Calculated properties

When CoZnTe2 [P3m1] (+0.75% biaxial strain in the (11-20) plane) is calculated with MACE-MPA-0 (machine-learned potential), the ΔE vs. the undeformed cell is 0.638 meV atom⁻¹ and the mean biaxial stress (tension positive) is 0.512 GPa.